| Formula | Symmetry | Theory | G-modulus [GPa] | Young's modulus [GPa] |
|---|---|---|---|---|
| ZnBeO$_{2}$ | I-42d | r2SCAN | 89 | 229 |